DFT results

gaseous GeMe3(acac), name: (acetylacetonato)trimethylgermane by ωB97X-D3(BJ) -> zero-point energy 6.100 eV
monolayer SnS2 on monolayer ZrS2 (parallel, AbC AbC stacking), anion positions in capital letters, lowest plane first, strained to remove the lattice mismatch by rev-vdW-DF2 (remark: not checked against measurements) -> electrostatic potential step (vacuum above minus below) -38.8 mV, interlayer shear mode of rigid layers 20.6 cm-1, interlayer breathing mode of rigid layers 37.3 cm-1
a single Cu adatom at a B step (with a triangular microfacet), with Bi in every second site of its edge, of Cu(111) by r2SCAN+rVV10 (remark: this method missed its lab check on barriers; the adatom is metastable, as it's lower once it enters or rearranges the surface; it may sink or react before it hops; the adatom is partly embedded, or the surface buckles under it; the added element's arrangement is assumed) -> hopping barrier along the step's foot 0.303 eV
amorphous phase of In-Ga-Zn-O with 1:2:1 cation stoichiometry, In atom (with a share of the trapped electrons; neighbours O at 2.15, 2.15 and 2.15 Å; nearest metal Ga at 2.67 Å; 2.5 Å from the defect) at interstitial H (charge -1; as a hydroxyl; nearest metals Ga at 2.4 Å, In at 2.5 Å, Ga at 3.0 Å, In at 3.3 Å and Ga at 3.3 Å) by DFT (r2SCAN) (remark: a learned potential made the glass; metals trap two of the electrons, and in HSE06 such forms are almost never as stable as charge +1; includes a lasting rearrangement of the glass) -> gain of s electrons in the atom's sphere (relative to the same atom without the defect) 0.15
Br-substituted m-HfO2(-111), initially bare, with 1.5 O per nm² removed and 2 Br added for each, removal of one surface atom as HfBr4(g), cell area 1.31 nm² by RPBE//r2SCAN+rVV10 (remark: not checked against measurements; an upper bound) -> removal energy (at the easiest site found, with any ligands taken from the surface) 4.66 eV
OH-terminated α-cristobalite SiO2(101), 4.9 single SiOH/nm², reaction O-SiMe2(NMe2)* + H → O-SiMe2* + HNMe2 (ligand's removal by a hydrogen atom; following O-H* + SiMe2(NMe2)2 → O-SiMe2(NMe2)* + HNMe2; the grafted Si is bonded to one O of the surface), surface supercell of 1.63 nm² by r2SCAN+rVV10 (remark: the saddle covers only part of the step) -> H-N distance at the transition state (a bond that the reaction forms) 1.27 Å, Si-N distance at the transition state (a bond that the reaction breaks) 1.80 Å, lower bound on the transition state's imaginary frequency 617 cm-1
wet-etch step in which aqueous H2O2 breaks the Nb-O bond of the Nb2O5 cluster model NbO(OH)2-ONbO(OH)2 while keeping its own O-O bond, with 3 extra explicit water molecules and 1 M etchant, route where the new group first attaches to the metal by ωB97M-V/SMD//B3LYP-D4 (remark: this method missed its lab check; no saddle was found, so a constrained structure stands in for it; includes the metal's uptake of water; the metal may hold too few waters; forms with a further bridge, which can be much lower, were left out) -> Gibbs energy of the fourth transition state relative to the separated reactants (Nb-O breaks, 25 °C) -11.5 kJ/mol
amorphous In-Zn oxide (In:Zn = 1:1), In atom (neighbours O at 2.06, 2.14, 2.15, 2.22 and 2.24 Å; nearest metal Zn at 2.90 Å; 3.84 Å from the defect) at interstitial H (charge 0; as H on metal; nearest metals Zn at 1.8 Å, Zn at 1.8 Å, Zn at 2.9 Å, Zn at 3.1 Å and In at 3.6 Å) by HSE06 on r2SCAN geometries (remark: a learned potential made the glass; this form is never the stable one in HSE06) -> net s spin on the atom (in its PAW sphere) -0.003 electrons, net p spin on the atom (in its PAW sphere) -0.002 electrons, net d spin on the atom (in its PAW sphere) 0.002 electrons
Ga2O3 in the amorphous state, Ga atom (neighbours O at 1.80, 1.88, 1.90 and 1.94 Å; nearest metal Ga at 2.84 Å; 2.12 Å from the defect) at an O vacancy (charge +1; the missing O was bonded to 3 Ga; nearest metals Ga at 1.7 Å, Ga at 2.1 Å, Ga at 2.4 Å, Ga at 2.6 Å and Ga at 3.3 Å) by LAK on r2SCAN geometries (remark: a learned potential made the glass; this form is never the stable one in HSE06) -> net s spin on the atom (in its PAW sphere) 0.005 electrons, net p spin on the atom (in its PAW sphere) 0.012 electrons, net d spin on the atom (in its PAW sphere) 0.010 electrons
nickel interstitial in amorphous CaMgSi2O6, most stable site in each amorphous cell, cell-averaged by HSE06 on r2SCAN geometries (remark: not checked against measurements; a learned potential made the glass) -> transition level above valence band (+2/+1) 3.08 eV, transition level above valence band (+1/0) 4.43 eV, transition level above valence band (0/-1) 4.64 eV
Au (Fm-3m), free-standing wire, 0.47 nm across and running along [100],, 4 atoms in one repeat length by RPBE on rescaled r2SCAN geometries (remark: this method missed its lab check on elements' work functions) -> work function 5.03 eV
clean W(110) surface, reaction MoO2Cl2 → MoO2Cl* + Cl* at a full inhibitor layer of 3-hexyne (bound by hexyne → C6H9* + ½ H2; 3.4 per nm²), less one molecule per cell,, in-plane cell area 1.48 nm², pressure of the gas 10 Pa by transition-state theory on optB88-vdW//r2SCAN+rVV10 (remark: not checked against measurements; an unconfirmed saddle; the product can fall back, so it assumes a further step that takes 1 s; with estimated vibrations) -> log10 of the net rate per site in s⁻¹, ignoring competing reactions (250 °C) 2.2, log10 of the net rate per site in s⁻¹, ignoring competing reactions (400 °C) 1.7, log10 of the net rate per site in s⁻¹, ignoring competing reactions (550 °C) 1.4
SiMe2Cl2 adsorbed on a free monolayer of MoS2, molecular adsorption, coverage 0.72 nm⁻² by HSE06-D3//r2SCAN+rVV10 (remark: not checked against measurements) -> adsorption energy (negative if bound) -0.59 eV
gas-phase dissociative electron attachment e⁻ + SiMe2F2 → SiMeF2 + CH3⁻ by PBE0-D3(BJ)//ωB97X-D3(BJ) (remark: not checked against measurements) -> thermochemical threshold energy at 0 K 4.11 eV
Mo_5 on clean β-Si3N4(0001), most stable horizontal arrangement by r2SCAN+rVV10 (remark: the surface is metastable, as it has a lower form; the flat form isn't level) -> shortest Mo-Mo distance within the cluster 2.32 Å, shortest distance to a surface N atom 2.00 Å, net Bader charge on the cluster 3.70 e, net Hirshfeld spin moment on the cluster 5.4 μB, adhesion energy against the free cluster frozen in this shape (positive if bound) 19.45 eV
a-In-Ga-O (cation ratio In:Ga = 1:5), Ga atom (bonded to 5 O; 3.49 Å from the defect) at interstitial H (charge +1; as a hydroxyl; nearest metals Ga at 2.3 Å, Ga at 2.6 Å, Ga at 2.6 Å, Ga at 2.7 Å and Ga at 2.9 Å) by DFT (r2SCAN) (remark: not checked against measurements; a learned potential made the glass; without the cell's charged background, about 0.2 eV higher per unit of positive charge; with the core hole its sign may differ) -> initial-state Ga 1s binding-energy shift (relative to its element's mean in the defect-free film) 0.18 eV, initial-state Ga 1s binding-energy shift (relative to the same atom without the defect) 0.22 eV
clean C54-TiSi2(001) slab, reacted RuO4 (split into O3Ru (on Si and Ti) and O (on Si and Ti)), adsorbed at a surface density of 0.64 × 10¹⁴ per cm² by r2SCAN on r2SCAN+rVV10 geometries (remark: the thin slab distorts; the surface is metastable, as it has a lower form; other products may be lower) -> work function with the adsorbate 4.39 eV
CH3C(C)C(C)CH* → CH2C(C)C(C)CH* + H* on Ru(10-11) by r2SCAN+rVV10//rev-vdW-DF2 (remark: not checked against measurements) -> reaction energy (each species adsorbed separately) -0.32 eV
NbSi2 (P6222), randomly placed Nb atoms on Si sites, 3.2 per 100 lattice sites, or 5% of the Si sites by DFT-PBEsol -> root-mean-square displacement of the atoms from their lattice sites 0.06 Å, largest principal strain against the perfect crystal at equal volume (in any cell, uncertain by up to 2 points) 0.7 %
Si0.5Ge0.5(100)-(2×1) with one H per dimer atom, after substituting F for 1.6 H per nm², reaction H(surface) + 1/2 F2(g) → F(surface) + 1/2 H2(g), cell area 1.23 nm² by HSE06//r2SCAN+rVV10 (remark: r2SCAN+rVV10 missed its lab check on metals; one random arrangement of the alloy) -> mean reaction energy (from zero up to this coverage) -3.76 eV
gas-phase reaction e + NiOI → NiI + O⁺ + 2e by B2GP-PLYP-D3(BJ)//ωB97X-D3(BJ) (remark: not checked against measurements; the double hybrid and the other functionals disagree) -> thermochemical threshold energy at 0 K 15.98 eV
one F atom replacing one O atom in amorphous In-Ga-Zn oxide (In:Ga:Zn atomic ratio 2:1:2), O site coordinated by one Ga (1.94 Å), two Zn (1.98, 1.99 Å) and one In (2.22 Å) in the pristine host by DD-PBE0 (remark: a learned potential made the glass; not checked against measurements; one site in one model) -> reaction energy of filling the O vacancy (negative if favourable) (from ½F2, charge 0 when empty and +1 when filled, Fermi level at the conduction band minimum) -4.60 eV, reaction energy of filling the O vacancy (negative if favourable) (from ½F2, charge +2 when empty and +1 when filled, Fermi level at the conduction band minimum) -5.45 eV
W(110)/a-HfO2/W(110) stack with 6.2 extra O atoms per nm², model's 2 W atoms bonded to nine W and one O in the electrode in a stack by PBEsol on r2SCAN geometries (remark: atoms' shifts narrowly missed their lab check; one small model of the interface; the stack has a lower, rebuilt form) -> mean initial-state W 4f binding-energy shift (relative to the mean line inside the electrode) -0.02 eV, lowest initial-state W 4f binding-energy shift (relative to the mean line inside the electrode) -0.20 eV, highest initial-state W 4f binding-energy shift (relative to the mean line inside the electrode) 0.17 eV
the gas-phase dissociative ionization e⁻ + TiH4 → TiH3⁺ (rearranged) + H + 2 e⁻ by r2SCAN-D4//ωB97X-D3(BJ) (remark: not checked against measurements) -> thermochemical threshold energy at 0 K 9.64 eV
CH3CHNCH3* → CH3CNCH3* + H* on the Al-terminated RuAl(100) surface by rev-vdW-DF2 (remark: this method missed its lab check) -> activation barrier from the adsorbed reactant 0.44 eV, energy of the transition state relative to the gas-phase reactant -0.99 eV
isolated Au atom on defective free-standing ML 1T-ZrS2 (one V_S, upper S sublayer) by rev-vdW-DF2 on r2SCAN+rVV10 geometries (remark: not checked against measurements) -> barrier to pass through the sheet from where it lands (from above) 2.72 eV, barrier to pass through the sheet from where it lands (from below) 0.36 eV
diamond cubic Si (Fd-3m), Bi on Si's site next to interstitial Cl, charge 0, C1 but nearly Cs symmetry by DFT (r2SCAN) (remark: may depend on the cell's size and k-points) -> bond length Cl-Si (at the defect) 2.089 Å, net spin moment 0 μB
sapphire (Al2O3), iridium-for-aluminum substitution (Ir_Al), total spin moment of 2 μB in the +2 charge state and 1 μB in the +1 charge state by HISS -> mass-weighted displacement ΔQ between the charge states (+2/+1) 1.04 amu^½ Å, largest displacement of an atom between the charge states (+2/+1) 0.12 Å
complex of Re_Mo and a nearby H adatom in unsupported monolayer 2H-MoSe2 by hybrid DFT (HSE06) (remark: the same atoms are lower as another defect; such sites, shapes and spins missed their lab check) -> net spin moment (charge +2) 0.0 μB, distance from the Re atom to its nearest neighbour, Se (charge +2) 2.49 Å, Bader charge of the Re atom (charge +2) 0.68 e, distance from the H atom to its nearest neighbour, Se (charge +2) 1.67 Å, height of the H atom above the sheet's outer atomic plane (charge +2) 0.16 Å, Bader charge of the H atom (charge +2) -0.06 e
AlN(10-10) fully covered by NH2 on the top Al sites and H on the top N sites, one per site, reaction N-H* + ZnEt2 → N-ZnEt* + C2H6 (first ligand exchange), surface supercell of 0.93 nm² by rev-vdW-DF2//r2SCAN+rVV10 (remark: not checked against measurements) -> adsorption energy before reaction (negative if bound) -0.50 eV, reaction energy (from the separated reactants to the separated products) -1.25 eV, reaction energy (from the separated reactants to the separated products, at the best site found) -1.34 eV, reaction energy (from the separated reactants to the adsorbed products, before desorption) -1.48 eV, desorption energy of the gaseous product 0.23 eV
gaseous SiCl(OH)2⁺, singlet, cation of: chlorodihydroxosilicon by ωB97X-D3(BJ) -> Hirshfeld charge on the Si atom 0.82 e, Hirshfeld charge on the Cl atom 0.12 e, Hirshfeld charge on each hydroxo ligand 0.04 e
SiO2/Si(111) interface (model 2), Si dangling bond (backed by three Si, a centre of the Pb family) near the interface, at a depth of 1.1 Å in the Si from interface 2 by hybrid DFT (HSE06) (remark: one site in one model) -> net spin moment (charge state -1) 0.00 μB, length of the Si atom's shortest bond, to Si (charge state -1) 2.36 Å, intrinsic atomic orbital (IAO) charge of the Si atom (charge state -1) -0.29 e